With r²SCAN+rVV10, we obtain for CsRbSnSe$_{3}$ (space group #12) an energy above hull (E$_{hull}$) of 0.0 meV atom⁻¹, a cohesive energy of the solid of 3.29 eV atom⁻¹, a density of 4.24 g/cm3 and a DFT+SOC formation energy of -1.088 eV atom⁻¹.
Calculations on Pu2C3-type Th$_{2}$C$_{3}$ with r2SCAN yield a DOS at E$_{F}$ with SOC of 0.33 per eV per atom.
Calculations on Nb$_{4}$AuC$_{2}$ (space group #63) with r2SCAN yield an intraband plasma frequency of 2.80 eV, a v$_{F}$,rms of 3.28 ×10⁵ m/s, a resistivity–mean free path product (ρλ) of 22.2 ×10⁻¹⁶ Ω m², a smallest intraband plasma frequency of 1.93 eV, a Drude plasma energy (maximum over directions) of 3.23 eV and a ρ$_{0λ}$ along the best axis of 16.5 ×10⁻¹⁶ Ω m².
With r²SCAN+rVV10, we obtain for SrBi2Te4 (space group R-3m) an energy spacing of the two uppermost valence bands of 0.59 eV.
With r2SCAN, we obtain for Mg14GaSi (space group Amm2) a ρλ along the worst axis of 17.8 ×10⁻¹⁶ Ω m².
With r2SCAN, we obtain for K$_{3}$AgPu$_{2}$O$_{9}$ (space group #164) a splitting between the top valence band and the next same-spin band of 0.00 eV.
With r2SCAN, we obtain for MgSb$_{2}$F$_{12}$ (space group #2) a non-SOC r2SCAN band gap of 5.57 eV.
Calculations on Ti$_{5}$VRu$_{6}$ (space group #71) with r2SCAN yield a CIELAB lightness of 82, an a* coordinate in CIELAB color space of 0.00, a color parameter b* of -2 and a chroma in the CIE L*a*b* colour space of 2.
With r2SCAN, we obtain for CaPd$_{2}$Ga$_{5}$ (space group #71) a C$_{abs}$/V of a small sphere in water (400–700 nm) of 16 μm²/μm³ and a C$_{abs}$/V of a small sphere in water (700–1350 nm) of 3.8 μm²/μm³.
With r2SCAN, we obtain for Ca2YSnO (space group P4/mmm) a tin electric field gradient (V$_{zz}$) of -1.34 ×10²¹ V/m², an EFG asymmetry parameter η at the Sn site of 0.00, an oxygen electric field gradient (V$_{zz}$) of 0.43 ×10²¹ V/m², an EFG asymmetry parameter η at the O site of 0.00, an absolute value of the nuclear quadrupole coupling constant of oxygen of 0.268 MHz and an O NQR frequency ν$_{NQR}$ (highest line) of 0.080 MHz.
Calculations on TaIr$_{5}$Al$_{4}$ (space group #123) with r2SCAN yield a shear modulus of 148 GPa, a Young's modulus (Y) of 373 GPa, a Poisson's coefficient ν of 0.26, a density of 15 g/cm3, a bulk modulus of elasticity of 263 GPa and a universal anisotropy factor A$_{U}$ of 0.04.
With r²SCAN with spin–orbit coupling, we obtain for WTe2 (space group P-6m2) a valence-band spin splitting of 530 meV and a spin-splitting energy ΔE (CB) of 190 meV.
Calculations on NbPd$_{14}$In (space group #123) with r2SCAN yield a shortest Nb–Pd distance of 2.73 Å, a shortest Pd–Pd distance of 2.76 Å and a shortest Pd–In distance of 2.78 Å.
Calculations on Mg$_{6}$Ag$_{5}$Ge (space group #10) with r2SCAN yield an average volume of magnesium atoms by Bader partitioning of 6.3 Å3, an average volume of silver atoms by Bader partitioning of 29.6 Å3 and an average volume of germanium atoms by Bader partitioning of 32.4 Å3.
With r2SCAN, we obtain for BaZrWN$_{4}$ (space group #11) an energy above hull (E$_{hull}$) of 52 meV atom⁻¹, a cohesive energy of the solid of 6.12 eV atom⁻¹, a density of 6.51 g/cm3 and a DFT+SOC formation energy of -1.136 eV atom⁻¹.
Calculations on La$_{2}$Pd$_{3}$ZnAs$_{4}$ (space group #115) with r2SCAN yield a per-atom electron population of the occupied Zn(3d) states of 10, a normalized first moment of the occupied Zn 3d projected density of states about E$_{F}$ of -8.08 eV, a per-atom electron population of the occupied As(4s) states of 1.6, a normalized first moment of the occupied As 4s projected density of states about E$_{F}$ of -11.64 eV, a per-atom electron population of the occupied As(4p) states of 3.7 and a normalized first moment of the occupied As 4p projected density of states about E$_{F}$ of -3.96 eV.
Calculations on Mg$_{2}$RhGa$_{3}$ (space group #194) with r2SCAN (remark: metallic, and in good metals electrons carry most of the heat) yield a B/G ratio of 2.27, a longitudinal wave speed c$_{L}$ of 5.08 km s⁻¹, a sound velocity v$_{T}$ (shear mode) of 2.68 km s⁻¹, a mean sound speed of 2.99 km s⁻¹, a θ$_{Debye}$ of 351 K and a minimum lattice thermal conductivity of 0.90 W/m·K.
With r2SCAN, we obtain for Ni$_{8}$Ge$_{2}$P (space group #71) a germanium electric field gradient (V$_{zz}$) of -4.43 ×10²¹ V/m², an EFG asymmetry parameter η at the Ge site of 0.36, an absolute value of the nuclear quadrupole coupling constant of germanium of 21.0 MHz, a Ge NQR frequency ν$_{NQR}$ (highest line) of 3.46 MHz, a phosphorus electric field gradient (V$_{zz}$) of 4.76 ×10²¹ V/m² and an EFG asymmetry parameter η at the P site of 0.01.
Calculations on Cs2CdZnP2 (space group Ibam) with r²SCAN+rVV10 yield an average Cs Bader charge of 0.69 e, an average Cd Bader charge of 0.52 e, an average Zn Bader charge of 0.61 e and an average P Bader charge of -1.25 e.
With r2SCAN, we obtain for Tl$_{3}$Mn$_{2}$VSe$_{6}$ (space group #12) a ρλ along the worst axis of 52.5 ×10⁻¹⁶ Ω m² and a transport spin polarization P$_{t}$ of 48 %.
Calculations on CaNiO$_{3}$ (space group #167) with r²SCAN+U yield a degree of spin polarisation at the Fermi energy of 100 %.
Calculations on C2H6MnO6 (space group P21/c) with r²SCAN+U+rVV10 shifted to the HSE06 gap yield a refractive index n$_{b}$ at 589 nm of 1.53, a RI at 589 nm (43° from the c axis) of 1.53 and a refractive index at 589 nm in a direction 35° from the a axis of 1.61.
With r2SCAN, we obtain for CuPdSe (space group #12) a Fermi-level DOS projected onto Cu 3d orbitals (per eV per Cu atom) of 0.24, a Fermi-level DOS projected onto Pd 4d orbitals (per eV per Pd atom) of 0.55 and a Fermi-level DOS projected onto Se 4p orbitals (per eV per Se atom) of 0.65.
Calculations on MgFePt2 (space group P4/mmm) with r2SCAN yield a magnesium electric field gradient (V$_{zz}$) of -0.83 ×10²¹ V/m², an EFG asymmetry parameter η at the Mg site of 0.00, an absolute value of the nuclear quadrupole coupling constant of magnesium of 3.99 MHz, a Mg NQR frequency ν$_{NQR}$ (highest line) of 1.20 MHz, an iron electric field gradient (V$_{zz}$) of 1.82 ×10²¹ V/m² and an EFG asymmetry parameter η at the Fe site of 0.00.